Simulation summary

ScBiSbInO₆ in R3, pressure: 6 GPa by r²SCAN → ε_s 24
NbTiO₄ in I4̄m2, ε = +2% along [001], all other strain components zero by GGA-PBEsol → average DOS within approximately ±0.2 eV of the Fermi level 0.632 states/eV per atom, degree of spin polarisation around E_F 64.07 %, largest single-site spin moment (m_max) 0.369 Bohr magnetons, energy relative to the unstrained structure 2.209 meV/atom, uniaxial stress (tension positive) 2.984 GPa
Ga₂In₂Se₃Te in Cm, -1% isotropic strain within the (100) plane by r2SCAN+D3(BJ) → energy relative to the unstrained structure 1.731 meV/atom, mean in-plane stress σ_∥ (positive = tensile) -0.997 GPa
Ni₂PtW in I4̄m2 by MACE-MPA-0 (machine-learned potential) → mean atomic volume 13 Å3/atom
CuNb₂Hf₂ in I4/mmm by PET-OMat-S (machine-learned potential) → elastic stiffness constant C44 34.89 GPa, Hill-averaged Poisson ratio 0.368, longitudinal sound speed in the polycrystalline material 4.041 km s⁻¹, aggregate shear-wave velocity V_S 1.846 km s⁻¹, Debye temperature Θ_D from the average sound velocity 234.4 K
CdZnLa₂Cs₂Te₆ in Amm2 by HSE → calculated band gap 2.4 eV
Ba₃SiSeS₃O in R3m by AK13 (remark: doubtful) → harmonic average of the effective mass of holes over crystal directions 1.285 m0
GaIn₄AsSb₄ in R3m, pressure: 6 GPa by r²SCAN → a-axis length 4.363 Å, unit-cell parameter c 53.63 Å, D_calc 6.146 g/cm^3, mean nearest-neighbor separation 2.639 Å, minimum first-shell coordination distance d_min of As 2.569 Å, longest As–neighbour distance in the first coordination sphere 2.625 Å
Rb₂TeBr₄ in I4/mmm by PET-OMat-S (machine-learned potential) → lowest q = 0 optical phonon frequency ν_opt (minus sign if imaginary) 25.44 cm⁻¹
CdCu₂GeSSe₃ in Cm, pressure: 4 GPa by DFT-LDA → mean atomic volume 21 Å3/atom
ZnHgSe₂ in I4̄2d by Stillinger-Weber (force field) → elastic stiffness constant C44 28.79 GPa, maximum phonon frequency at Γ (simulation cell) 313.2 cm⁻¹, Hill-averaged Poisson ratio 0.329, longitudinal sound speed in the polycrystalline material 3.571 km s⁻¹, aggregate shear-wave velocity V_S 1.803 km s⁻¹, Debye temperature Θ_D from the average sound velocity 205.0 K
H4SnAs2F2 in C2/m by HSE06+D3(BJ) → calculated minimum direct band gap 1.486 eV
Cd₂Li₂Rb₂SeS₃ in C2 by DFT-LDA (remark: doubtful: it includes the strain energy of another functional's geometry) → formation energy from the elements -1.1 eV per atom
Ba₂NaKBr₆ in R3, +1.5% isotropic strain within the (0001) plane by r²SCAN → calculated band gap 5.1 eV
AgPd₄ in R3̄m by PET-OMat-S (machine-learned potential) → formation energy from the elements 0.0 eV per atom
CoLaP in I4₁md, -1.6% isotropic strain within the (001) plane by PET-OMat-S (machine-learned potential) → mean atomic volume 19 Å3/atom
Al₅IrRh₄ in P4/mmm by PET-OMat-S (machine-learned potential) → mean atomic volume 14 Å3/atom
half-Heusler NbCoSb in F4̄3m by DFT-LDA → formation energy from the elements -0.3 eV per atom
CdSnS2 in C2/m, +2.4% biaxial strain in the (001) plane, other dimensions held by CHGNet 0.3.0 (machine-learned potential) → energy relative to the unstrained structure 9.058 meV/atom, mean in-plane stress σ_∥ (positive = tensile) 2.192 GPa
AlHg₂CuS₄ in I4̄ by PET-OMAD-S (machine-learned potential) → mean atomic volume 21 Å3/atom
Pd₂P in Fm3̄m by RPA@r2SCAN → formation energy from the elements -0.4 eV per atom
CuAuZr₂ in P4/mmm by GGA-PBEsol → formation energy from the elements -0.3 eV per atom
SnCuHf in P6₃mc by HSE → average DOS within approximately ±0.2 eV of the Fermi level 0.233 states/eV per atom
Mg2CdO3 in Immm by GGA-PBEsol → mean atomic volume 11 Å3/atom
Ga₅P₄Sb in Imm2, +0.5% isotropic strain within the (100) plane by r²SCAN → calculated band gap 1.0 eV
LuCuO2 in R-3m by HSE (remark: without LO-TO splitting) → maximum zone-center phonon frequency (no LO-TO splitting) 684 cm⁻¹
In₂CuAgTe₄ in I4̄, pressure: 4 GPa by r²SCAN → mean atomic volume 30 Å3/atom
GaIn₃S₄ in R3m by HSE06+D3(BJ) → formation energy from the elements -0.7 eV per atom
AlIn₃N₃Sb in Pmm2 by r²SCAN → formation energy from the elements -0.1 eV per atom
Zn₃RuLa₂ in R3̄m by SevenNet-0 (machine-learned potential) (remark: doubtful: it relaxed to a cell whose proportions differ from the given one's by over 8%) → shear modulus (VRH average) 11.93 GPa, Hill-averaged Young's modulus 34.08 GPa, elastic stiffness constant C11 96.79 GPa, elastic stiffness constant C12 89.15 GPa, elastic stiffness constant C13 58.37 GPa, elastic stiffness constant C33 107.8 GPa
NiPt₂Mg in Cmmm by HSE → net magnetization 0.4 μB/atom
Al₂Ru₃Si in Cmmm by DFT-LDA → average DOS within approximately ±0.2 eV of the Fermi level 0.585 states/eV per atom